Simulation summary

r2SCAN+rVV10 gives Sr<sub>5</sub>In<sub>2</sub>P<sub>6</sub> (space group Pbam) a 5s orbital population per In atom (occupied states) of 1.1, an indium 5s band centre (filled states only, valence band top at zero) of -6.59 eV, a 5p orbital population per In atom (occupied states) of 1.9, a 3p orbital population per P atom (occupied states) of 4.4 and a phosphorus 3p band centre (filled states only, valence band top at zero) of -2.15 eV.
r²SCAN predicts that La<sub>2</sub>PdPtZn<sub>4</sub> (space group Amm2) has a ⟨V<sub>Bader</sub>⟩(La) of 21.9 Å3, a ⟨V<sub>Bader</sub>⟩(Pd) of 21.7 Å3, a ⟨V<sub>Bader</sub>⟩(Pt) of 24.5 Å3 and a ⟨V<sub>Bader</sub>⟩(Zn) of 17.3 Å3.
r2SCAN+rVV10 predicts that Cs<sub>2</sub>Li<sub>4</sub>BiSb (space group Pmm2) has an average volume per atom of 32.1 A^3/atom.
r²SCAN gives Y2Ir4AlSi3 (space group P-4m2) an interband imaginary permittivity ε″ at 0.5 eV of 54, an interband imaginary permittivity ε″ at 0.75 eV of 31, an interband imaginary permittivity ε″ at 1 eV of 37, an interband imaginary permittivity ε″ at 1.25 eV of 19, an interband imaginary permittivity ε″ at 1.5 eV of 19 and an interband imaginary permittivity ε″ at 2 eV of 16.